DFT results

Task: estimate the DFT-PBEsol result for TiTaAlC (P63mc, no. 186).
Answer: e-ph resistivity at 300 K (I ∥ ab) 14.11 μΩ-cm, 300 K lattice-scattering resistivity along c 15.72 μΩ-cm, electron-phonon coupling parameter 0.187 and electron MFP at 300 K 13.48 nm

Task: estimate the DFT-r2SCAN result for Zn2PtAg (P4/mmm, no. 123).
Answer: e-ph resistivity at 300 K (I ∥ ab) 6.105 μΩ-cm, 300 K lattice-scattering resistivity along c 4.070 μΩ-cm, electron-phonon coupling parameter 0.229 and electron MFP at 300 K 24.39 nm

Q: What does DFT-r2SCAN give for LaPdGaSi (R3m, no. 160)?
A: The e-ph resistivity at 300 K (I ∥ ab) is 21.85 μΩ-cm, the 300 K lattice-scattering resistivity along c is 42.03 μΩ-cm, the electron-phonon coupling parameter is 0.400 and the electron MFP at 300 K is 6.804 nm.

Task: estimate the DFT-r2SCAN result for Hf4InGeN2 (P-6m2, no. 187).
Answer: e-ph resistivity at 300 K (I ∥ ab) 26.20 μΩ-cm, 300 K lattice-scattering resistivity along c 65.86 μΩ-cm, electron-phonon coupling parameter 0.626 and electron MFP at 300 K 4.893 nm

Q: What does DFT-r2SCAN give for ScSnO2 (R-3m, no. 166)?
A: The e-ph resistivity at 300 K (I ∥ ab) is 8.017 μΩ-cm, the 300 K lattice-scattering resistivity along c is 434.8 μΩ-cm, the electron-phonon coupling parameter is 0.496 and the electron MFP at 300 K is 16.75 nm.

Task: estimate the DFT-r2SCAN result for WC-type RuB.
Answer: e-ph resistivity at 300 K (I ∥ ab) 4.961 μΩ-cm, 300 K lattice-scattering resistivity along c 18.42 μΩ-cm, electron-phonon coupling parameter 0.238 and electron MFP at 300 K 16.74 nm

Task: estimate the DFT-PBEsol result for Cu (Fm-3m) (-2% uniaxial strain along [001]).
Answer: e-ph resistivity at 300 K (I ∥ ab) 1.638 μΩ-cm, 300 K lattice-scattering resistivity along c 1.654 μΩ-cm, electron-phonon coupling parameter 0.119 and electron MFP at 300 K 41.10 nm
Experiment gives unstrained Cu (Fm-3m) a resistivity of 1.673 μΩ cm (293 K) and an electron–phonon coupling constant of 0.13 (tunnelling). Experiment gives unstrained Cu (fcc, Fm-3m) a resistivity of 1.67 μΩ cm (293 K).

Task: estimate the DFT-PBEsol result for ZrAuAl (P63mc, no. 186) (lattice parameters set to ZrAuGa values).
Answer: e-ph resistivity at 300 K (I ∥ ab) 34.44 μΩ-cm, 300 K lattice-scattering resistivity along c 65.67 μΩ-cm, electron-phonon coupling parameter 0.209 and electron MFP at 300 K 12.22 nm